First-principles data

r²SCAN predicts that a Ga atom (bonded to 5 O at 1.86 to 2.03 Å) in non-crystalline InGaZnO4 formed by cooling at 270 kelvin per picosecond (pristine structure from quench run 4) (remark: such values missed their lab check; a learned potential made the glass; the sign means little, as η is near 1) has a quadrupole coupling C_Q of ⁷¹Ga of 5.7 MHz and a field-gradient asymmetry η of 0.98.